Simulation summary

ordered Ga₀.₁₂₅Al₀.₈₇₅N (Cm, No. 8), B_Ga, chemically ordered alloy | hybrid DFT (HSE06) | photoluminescence linewidth at 300 K for recombination of a conduction-band electron with the defect in charge state +1: 0.76 eV
ferroelectric LiNbO3 (R3c), interstitial Ag | DD-RSH-CAM (remark: a lower state may be missing; a charge may not be stable; the guest may have taken a host atom's site; this method missed its lab check on levels) | photoluminescence linewidth at 300 K for recombination of a conduction-band electron with the defect in charge state +2: 0.75 eV
ordered Mg₀.₇₅Cd₀.₂₅Te (P4̄3m, No. 215), Cr_Cd, chemically ordered alloy | DD-RSH-CAM (remark: this method missed its lab check on levels) | emission bandwidth at 300 K for hole capture by a center of charge -1: 0.26 eV
rutile GeO₂, Rh_Ge | DD-RSH-CAM | photoluminescence linewidth at 300 K for recombination of a conduction-band electron with the defect in charge state 0: 0.67 eV
MgZn7Se8 (F-43m), Pt on Zn's site, an ordered alloy, on the 4b site with 4 Se neighbours at a mean 2.47 Å | DD-RSH-CAM | emission bandwidth at 300 K for hole capture by a center of charge -1: 0.27 eV
ordered Ga₀.₅Al₀.₅Sb (P4̄m2, No. 115), Rh_Al, chemically ordered alloy | hybrid DFT (HSE06) (remark: a lower state may be missing) | emission bandwidth at 300 K for hole capture by a center of charge -1: 0.20 eV
fluorite CaF₂, Rh_Ca | hybrid DFT (HSE06) | emission bandwidth at 300 K for hole capture by a center of charge -1: 0.81 eV
MgAl2O4 spinel (Fd-3m), Y on Al's site | DD-RSH-CAM | photoluminescence linewidth at 300 K for recombination of a conduction-band electron with the defect in charge state +1: 0.83 eV